First-principles data

At the PBE+D3(BJ) level, a 2D sheet of ordered Hf₀.₅Zr₀.₅SeTe [Pm] (number of layers: 2) shows an average nearest-neighbour interatomic distance of 2.735 Å, a thickness t measured between outermost atomic centres of 9.788 Å and a mean interlayer d-spacing of 6.384 Å.

At the DFT (PBE) level, the (010) face of Hf₂Nb₃ [Fmmm] (7.4 Å thin film) shows a specific surface energy of 1.72 J/m².

According to DFT (r2SCAN), the (100) face of Ni₂InBi [Pmn2₁] (4.0 Å thin film) has a mean density of states in a window of roughly ±0.2 eV centred on EF of 0.734 states/eV per atom.

According to DFT (PBEsol), TaMoCN [P6̄m2] has a mean density of states in a window of roughly ±0.4 eV centred on EF of 0.492 states/eV per atom.

According to HSE06@PBE, the (101̄0) face of PbSi₅C₆ [P31m] (14.4 Å thin film) has an electron affinity (EA) of 3.99 eV.

At the hybrid DFT (HSE06) level, a substitutional Fe impurity at the Si site (FeSi) (site 1 of 2) in hafnium silicate [P2₁] (1/4 substitution) shows a calculated HOMO-LUMO energy gap ΔEHL of 2.764 eV, a net spin magnetization integrated over the cell of 4 μ_B and a largest single-site spin moment (m_max) of 3.024 μ_B.

At the PBE+D2 level, a 2D sheet of NbSSe [R3m] (number of layers: 3) (remark: doubtful) shows a workfunction of 5.84 eV.

According to r2SCAN+rVV10, the (010) face of Hg₂ZnTe₃ [Imm2] (20.6 Å thin film) (remark: doubtful: it includes the strain energy of another functional's geometry) has a specific surface energy of 0.26 J/m².

According to DFT (r2SCAN), the (010) face of CoNiB₂ [Amm2] (4.3 Å thin film) (remark: doubtful: it includes the strain energy of another functional's geometry) has a specific surface energy of 3.08 J/m².

At the DFT (PBEsol) level, the (101̄0) face of MnPdTe₂ [P3̄m1] (14.3 Å thin film) shows a workfunction of 4.84 eV.

According to HSE06@PBE, a 2D sheet of ordered In₀.₅Ga₀.₅Se [P6₃mc] (number of layers: 2) (remark: doubtful) has an IP of 6.11 eV.

According to HSE06@PBE, a (110)-cut slab of indium antimonide (~9 Å thick, outermost Sb replaced by As) has an electron affinity (EA) of 3.88 eV.